- NiZr4S8 (C2/m, monoclinic): PBEsol wavenumber of the lowest-lying optical phonon at the Brillouin zone centre (negative if imaginary) 91.13 cm⁻¹
- Rh2Mo (Pnma, orthorhombic): PBEsol wavenumber of the lowest-lying optical phonon at the Brillouin zone centre (negative if imaginary) 123.5 cm⁻¹
- ordered Hg0.5Zn0.5Se (I-42d, tetragonal): PBEsol wavenumber of the lowest-lying optical phonon at the Brillouin zone centre (negative if imaginary) 30.07 cm⁻¹
- CoTiAs (Pnma, orthorhombic): PBEsol wavenumber of the lowest-lying optical phonon at the Brillouin zone centre (negative if imaginary) 126.9 cm⁻¹
- RhMnP (Pnma, orthorhombic): PET-OMat-S (machine-learned potential) wavenumber of the lowest-lying optical phonon at the Brillouin zone centre (negative if imaginary) 87.41 cm⁻¹
- AlGa4In (C2/m, monoclinic): PET-OMat-S (machine-learned potential) wavenumber of the lowest-lying optical phonon at the Brillouin zone centre (negative if imaginary) 51.36 cm⁻¹
- ZnNi2Sc2 (Immm, orthorhombic): PBEsol wavenumber of the lowest-lying optical phonon at the Brillouin zone centre (negative if imaginary) 120.5 cm⁻¹
- ordered Ta0.25Nb0.75Ru (P4/mmm, tetragonal): PBEsol wavenumber of the lowest-lying optical phonon at the Brillouin zone centre (negative if imaginary) 52.43 cm⁻¹
- Zn3Cu2AuHf3 (P-62m, hexagonal): MACE-MPA-0 (machine-learned potential) (remark: doubtful: it relaxed to a cell whose proportions differ from the given one's by over 8%) wavenumber of the lowest-lying optical phonon at the Brillouin zone centre (negative if imaginary) 70.66 cm⁻¹
- Zn3Sr (R-3m, rhombohedral): PBEsol wavenumber of the lowest-lying optical phonon at the Brillouin zone centre (negative if imaginary) 57.48 cm⁻¹
- Co8N (Fm-3m): MACE-MPA-0 (machine-learned potential) wavenumber of the lowest-lying optical phonon at the Brillouin zone centre (negative if imaginary) 104.0 cm⁻¹
- Ni5Co4 (I4/mmm, tetragonal): MACE-MPA-0 (machine-learned potential) wavenumber of the lowest-lying optical phonon at the Brillouin zone centre (negative if imaginary) 166.7 cm⁻¹
- Mo2Sc2C3 (C2/m, monoclinic): PET-OMat-S (machine-learned potential) wavenumber of the lowest-lying optical phonon at the Brillouin zone centre (negative if imaginary) 157.1 cm⁻¹
- Ag2Pd5La (I4/mmm, tetragonal): PBEsol wavenumber of the lowest-lying optical phonon at the Brillouin zone centre (negative if imaginary) 83.16 cm⁻¹
- Sn4Ir3 (R-3m, rhombohedral): PBEsol wavenumber of the lowest-lying optical phonon at the Brillouin zone centre (negative if imaginary) 73.28 cm⁻¹
- Sc2Zr2N3 (C2/m): PBEsol wavenumber of the lowest-lying optical phonon at the Brillouin zone centre (negative if imaginary) 171.4 cm⁻¹
- RuCo5Ni (R3m): PET-OMat-S (machine-learned potential) wavenumber of the lowest-lying optical phonon at the Brillouin zone centre (negative if imaginary) 63.92 cm⁻¹
- Cu2MgGeSe4 (I-42m, tetragonal): PBEsol wavenumber of the lowest-lying optical phonon at the Brillouin zone centre (negative if imaginary) 52.32 cm⁻¹
- Ta4CS5 (C2/m): PET-OMAD-S (machine-learned potential) wavenumber of the lowest-lying optical phonon at the Brillouin zone centre (negative if imaginary) 76.88 cm⁻¹
- Ti2TaNi2Al5 (P4/mbm): PET-OMat-S (machine-learned potential) wavenumber of the lowest-lying optical phonon at the Brillouin zone centre (negative if imaginary) 65.24 cm⁻¹
- Al3Ni7 (C2/m, monoclinic): MEAM (force field) wavenumber of the lowest-lying optical phonon at the Brillouin zone centre (negative if imaginary) 106.0 cm⁻¹
- Cr3V3Ge2 (R32, rhombohedral): r²SCAN wavenumber of the lowest-lying optical phonon at the Brillouin zone centre (negative if imaginary) 154.5 cm⁻¹
- Rh3BSn (P4/mbm, tetragonal): PBEsol wavenumber of the lowest-lying optical phonon at the Brillouin zone centre (negative if imaginary) 67.95 cm⁻¹
- Co4Fe3Ge2 (P-3m1, trigonal): PET-OMat-S (machine-learned potential) wavenumber of the lowest-lying optical phonon at the Brillouin zone centre (negative if imaginary) 113.0 cm⁻¹